InAl5P2Sb4 in P1, neutral O interstitial, 36-atom cell, from the pure elements by OFR2 (remark: doubtful: it includes the strain energy of another functional's geometry) → formation energy -2.68 eV
Au₇Ag₂ in P3̄1m, trigonal by r2SCAN meta-GGA → lattice constant a 5.017 Å, lattice constant c 7.215 Å, density 16.83 g/cm³, mean distance to the nearest neighbour 2.896 Å, shortest distance between two atoms 2.896 Å